Calculated properties

SnO, sheet by r²SCAN → lowest zone-center optical phonon frequency (negative if imaginary) 98.47 1/cm
Bi2Te2Se [R-3m, no. 166], -4.5% biaxial strain in the (0001) plane by SevenNet-0+D3(BJ) (machine-learned potential) → lowest zone-center optical phonon frequency (negative if imaginary) 34.42 1/cm
fluorite-type Al2Cu, -1.5% biaxial strain in the (001) plane by GGA-PBEsol → lowest zone-center optical phonon frequency (negative if imaginary) 270.6 1/cm
CdMg2CuO4 [Pm, no. 6] by PET-OMat-S (machine-learned potential) → lowest zone-center optical phonon frequency (negative if imaginary) 72.54 1/cm
defect chalcopyrite ZnIn2Se4, +2% biaxial strain in the (001) plane by GGA-PBE → lowest zone-center optical phonon frequency (negative if imaginary) 65.88 1/cm
Al2AsSb [P-4m2] by GGA-PBEsol → lowest zone-center optical phonon frequency (negative if imaginary) 74.45 1/cm
β-tin Si, +2% biaxial strain in the (001) plane, other dimensions held by GGA-PBEsol → lowest zone-center optical phonon frequency (negative if imaginary) 120.6 1/cm
HfZr2VN4 [Pmm2, no. 25] by PET-OMat-S (machine-learned potential) → lowest zone-center optical phonon frequency (negative if imaginary) 97.59 1/cm